{"compound": "In₃AlS₆", "space_group": "Cm", "system": "applied [100]–[010] shear of +2.4%", "method": "TASK", "remark": "doubtful: the cells may differ in a second way, such as a distortion that only some of them made, so their differences needn't come from the stated change", "calculated band gap [eV]": 1.4}
{"compound": "PbMg₃SeTe₃", "space_group": "Pmm2", "method": "HSE", "calculated band gap [eV]": 1.9}
{"compound": "InGaSe₂", "space_group": "R3̄m", "method": "r²SCAN", "calculated band gap [eV]": 0.0}
{"compound": "Zn₅Sn₃Se₈", "space_group": "R3̄m", "method": "sX-LDA", "calculated band gap [eV]": 0.0}